Simulation summary

HISS gives tetragonal La$_4$Ca$_2$As$_3$N$_2$ (I4/mmm) an average DOS within approximately ±0.4 eV of the Fermi level of 0.192 states/eV per atom. DFT-PBEsol gives a neutral Pd vacancy (site 5 of 5) in HfPd14Al (P4/mmm) (32-atom cell) an average DOS within approximately ±0.4 eV of the Fermi level of 0.967 states/eV per atom. DFT-PBEsol gives the neutral point defect v$_{Te}$ (site 6 of 6) in trigonal ZnHgCdTe$_3$ (P3m1) (36-atom cell, from the pure elements) a defect formation enthalpy ΔH$_f$ of 2.17 eV. DFT-r2SCAN gives the (100) surface plane of tetragonal AuPdPtTi (I$\bar{4}$m2) (5.9 Å film) an average nearest-neighbor distance of 2.661 Å, a vertical distance between the film's topmost and bottommost nuclei of 4.146 Å and a shortest interatomic distance of 2.549 Å. DFT-r2SCAN predicts that the neutral point defect v$_{Cr}$ (site 1 of 2) in monoclinic TaCr$_3$Ag$_2$S$_8$ (P2/m) (28-atom cell, from the pure elements) (remark: not the ground state) has a defect formation enthalpy ΔH$_f$ of 4.61 eV. DFT-r2SCAN gives Mg substituting for In (next to 1 Al, 5 In and 8 Pd) in Pd4In3Al (P4/mmm) (1 in 12) an average DOS within approximately ±0.4 eV of the Fermi level of 0.295 states/eV per atom. DFT-HSE06 predicts that the neutral point defect Ge$_{Te}$ (site 2 of 3) in trigonal SnGeSeTe (P3m1) (48-atom cell) has a calculated largest energy gap near the Fermi level of 0.317 eV and a calculated E$_{gap}$ (HOMO-LUMO) of 0.000 eV. DFT-r2SCAN gives monoclinic AlCo$_3$WTi$_2$Ge$_2$ (Pm) an average DOS within approximately ±0.4 eV of the Fermi level of 0.650 states/eV per atom, a DOS spin polarization near E$_F$ of -7.42 % and a maximum local spin moment of 1.074 μ_B. SOGGA predicts that the point defect Ta$_{Ir}$ in tetragonal IrNb (P4/mmm) (1 in 16) (remark: doubtful: it includes the strain energy of another functional's geometry) has a substitution energy of 1.54 eV. DFT-PBEsol predicts that the point defect Cl$_{O}$ (next to 1 Cr and 2 Sc) in orthorhombic CrIrSc$_2$O$_8$ (Cmmm) (12.5% Cl) (remark: doubtful) has an average DOS within approximately ±0.4 eV of the Fermi level of 0.381 states/eV per atom, a M$_{tot}$ per cell of 0.056 μ_B and a maximum local spin moment of 1.381 μ_B. HSE03 predicts that the point defect Zn$_{Co}$ in monoclinic Ni$_4$Pd$_3$Co (C2/m) (1 in 4) has a maximum local spin moment of 2.357 μ_B. r2SCAN+D3(BJ) predicts that the (001) surface plane of monoclinic CaSe$_2$O$_5$ (C2/c) (13.4 Å film) has a CBM depth below vacuum of 3.04 eV. DFT-r2SCAN gives the point defect Se$_{Cu}$ (site 1 of 2) in kesterite SnZnCu$_2$S$_4$ (1 in 8) (remark: doubtful: the moment doesn't fit the electron count, so bands are partly filled on this k-mesh) a M$_{tot}$ per cell of 0.865 μ_B and a maximum local spin moment of 0.228 μ_B. PBEsol+DMFT gives a neutral V vacancy in VCo6Ge (P4/mmm) (32-atom cell) a largest long-lived d-shell local moment in the paramagnetic state of 0.776 μ_B and a highest instantaneous on-site magnetic moment of the d electrons of 1.897 μ_B. DFT-HSE06 gives tetragonal Ru$_3$NbTaTi (P4mm) an average DOS within approximately ±0.4 eV of the Fermi level of 0.535 states/eV per atom. DFT-PBEsol predicts that the (10$\bar{1}$0) surface plane of hexagonal HfPo (P6$_3$/mmc) (9.6 Å film) (remark: doubtful: the cells may differ in a second way, such as a distortion that only some of them made, so their differences needn't come from the stated change) has an electron work function of 3.67 eV. DFT-HSE06 predicts that the point defect Zn$_{Co}$ in cubic CoAgRb$_2$Cl$_6$ (Fm$\bar{3}$m) (1 in 4) has a M$_{tot}$ per cell of 3 μ_B and a maximum local spin moment of 1.690 μ_B. r2SCAN+SOC predicts that the neutral point defect Cu$_{i}$ in rhombohedral CuRh$_2$Sr$_3$ (R$\bar{3}$c) (24-atom cell, from the pure elements) (remark: doubtful: it includes the strain energy of another functional's geometry) has a defect formation enthalpy ΔH$_f$ of 0.60 eV. BEEF-vdW predicts that the point defect Sn$_{Pt}$ in L12-ordered PtFe$_3$ (1 in 8) (remark: doubtful) has a M$_{tot}$ per cell of 63.32 μ_B. DFT-r2SCAN predicts that rhombohedral VLiSe$_2$ (R3m) has a calculated E$_g$^dir of 0.704 eV. r2SCAN+SOC predicts that the (100) surface plane of monoclinic PdNb (C2/m) (9.1 Å film) has an average DOS within approximately ±0.2 eV of the Fermi level of 0.940 states/eV per atom. MS0 gives the (110) surface plane of tetragonal AlRu$_3$Nb$_2$ (P4/mmm) (8.8 Å film) (remark: doubtful: it includes the strain energy of another functional's geometry) a surface energy per unit area of 2.30 J m⁻². PBEsol+DMFT gives a freestanding sheet of rhombohedral VNb$_3$Te$_8$ (R$\bar{3}$m) (1 layer) (remark: not the ground state) a largest long-lived d-shell local moment in the paramagnetic state of 1.992 μ_B and a highest instantaneous on-site magnetic moment of the d electrons of 2.542 μ_B. r2SCAN+D3(BJ) predicts that Al substituting for Ge in Hf3GeCN (P-3m1) (1 in 6) has a substitution energy of 0.27 eV. r2SCAN+SOC gives W substituting for Nb (next to 8 Mo and 6 Nb) in Nb4Mo5 (P-3m1) (1 in 16) an average DOS within approximately ±0.4 eV of the Fermi level of 0.529 states/eV per atom. TASK gives the (110) surface plane of tetragonal SnIn$_2$Se (I$\bar{4}$2d) (4.5 Å film) a calculated E$_g$^dir of 2.026 eV. DFT-r2SCAN predicts that the neutral point defect v$_{As}$ in monoclinic AuK$_2$AsS$_4$ (P2$_1$/m) (32-atom cell) has a mean outward NN displacement Δr around the defect of -0.586 Å and a maximum change in position of a host atom of 2.012 Å. N12 predicts that the (110) surface plane of tetragonal CoCrV$_2$ (P4/mmm) (4.1 Å film) has an average DOS within approximately ±0.2 eV of the Fermi level of 1.454 states/eV per atom, a DOS spin polarization near E$_F$ of -7.85 % and a maximum local spin moment of 0.371 μ_B. r2SCAN+rVV10 gives hexagonal Al$_3$Ti$_6$C$_2$N (P6$_3$22) (remark: doubtful: it includes the strain energy of another functional's geometry) a formation energy from the elements of -1.00 eV atom⁻¹. DFT-PBEsol predicts that rhombohedral AlFeF$_6$ (R$\bar{3}$) has a maximum local spin moment of 4.079 μ_B. DFT-HSE06 predicts that the point defect Ge$_{Al}$ in orthorhombic AlLiSi$_2$O$_6$ (C222) (1 in 4) has a calculated largest energy gap near the Fermi level of 3.997 eV, a calculated E$_{gap}$ (HOMO-LUMO) of 1.434 eV, a M$_{tot}$ per cell of 1 μ_B and a maximum local spin moment of 0.299 μ_B. DFT-r2SCAN predicts that the (101) surface of FeIr3Ga2 (P4/mmm) (8.5 Å film) has an average DOS within approximately ±0.2 eV of the Fermi level of 0.487 states/eV per atom, a DOS spin polarization near E$_F$ of -17.58 % and a maximum local spin moment of 3.360 μ_B.